bare Ru(0001), reaction Ta(NMe2)5 → Ta(NMe2)4* + NMe2* (Ta(NMe2)5 = pentakis(dimethylamido)tantalum) at a full inhibitor layer of aniline (bound by aniline → C6H6N* + ½ H2; 1.9 per nm²), 1.57 nm² cell
functional: r2SCAN+rVV10
Bader charge of the reacting Ru atom at the transition state: 0.15 e
Bader charge of the reacting Ta atom at the transition state: 2.52 e
Bader charge of the reacting N atom at the transition state: -1.09 e